Calculated properties

| Compound | System | Theory | Remark | Result |
|---|---|---|---|---|
| Si at the coincidence interface of Cu(111) with N-terminated WC-type TaN(0001) | one solute atom per 0.66 nm², matched at 4:3 surface cells, rotated by 30°, TaN strained by -0.6% and -0.6% | RPBE | the same calculation in r2SCAN missed its lab check; an idealized interface, with no sites tried inside the TaN; the fracture surfaces are metastable | free-surface minus interface segregation energy per solute atom (Rice-Wang, negative = embrittling), with the solute on the TaN fracture surface -0.40 eV |
| wurtzite Al0.67Sc0.33N with La on 12.5% of the cation sites | stress-free, one quasi-random Al26Sc16La6N48 cell, uniform polarization reversal through the layered hexagonal structure | r2SCAN+rVV10 | - | average volume per cation in the transition-state structure 24.59 Å3; axial ratio c/a at the transition state 1.250; calculated energy band gap (at the transition state) 1.69 eV |
| Br⁻ formation from gas-phase CCl2BrI⁻ by neutral loss of CCl2I | - | ωB97M-V//ωB97X-D3(BJ) | not checked against measurements | 0 K dissociation energy 0.70 eV |
| Cl2 on H-terminated Si0.5Ge0.5(100)-(2×1), with one H per dimer atom | coverage 0.82 per nm², reacted: split into Cl (on Ge) and Cl (on Si), 1 Cl-Cl bond opened | ωB97M-V//r2SCAN+rVV10 | not checked against measurements; one random arrangement of the alloy; other products may be lower | reactive adsorption energy from the gas (negative if exothermic) -3.50 eV |
| missing O atom near the interface of amorphous ZrO2 with amorphous Al2O3 | 5.7 Å into the amorphous ZrO2 from interface 1, at a site bonded to 3 Zr | HSE06 | one site in one model | total spin magnetisation in charge state +1 1 μ_B; nearest Zr–Zr spacing across the vacancy for q = +1 3.84 angstrom; largest atomic Hirshfeld spin population, on Zr, charge state +1 0.54 μ_B |
| one F atom replacing one O atom in amorphous In-Ga-Zn oxide (In:Ga:Zn atomic ratio 1:3:6) | at an O site originally bonded to Ga at 1.87 Å, Ga at 1.92 Å, Zn at 2.02 Å, In at 2.42 Å, Fermi level at the conduction band minimum, against ½F2 and ½O2 | HISS | a learned potential made the glass; not checked against measurements; one site in one model; may include the glass's own relaxation | E_f (q = +1) 0.07 eV |
| aqueous [AsO(OH)3] | tetrahedral, singlet | ωB97M-V/SMD//B3LYP-D4 with no outer waters | - | HOMO energy level (E_HOMO) -11.363 eV; LUMO level (possibly a diffuse orbital) 0.461 eV; implicit solvation energy -147.3 kJ/mol; molecular electric dipole moment 10.90 D |
| gas-to-solid reaction forming one MoSi2(s) from MoCl4(g) and 8 SiH3Cl(g), with 6 SiCl2(g) and 12 H2(g) as by-products | - | ωB97M(2) with measured sublimation enthalpies and rev-vdW-DF2's formation energy of the solid | the same calculation in ωB97M-V missed its lab check | reaction enthalpy at 298 K 3.61 eV |